First-principles data

| Compound | Symmetry | Case | Functional | Electron affinity [eV] |
|---|---|---|---|---|
| Li2HfO3 | C2/m | (100) surface, 18.7 Å film | LDA | 2.1 |